Calculated properties

Compound, Space group, Case, Theory, Calculated bandgap energy [eV]
NbPd, P4/mmm, "(110) surface, 7.9 Å film", PBEsol+DMFT, 0.00
In1 Mg1 Zn1, -, "slab model of the (112̄0) surface, ~9 Å thick, outermost In replaced by Sn", HSE12+SOC, 0.00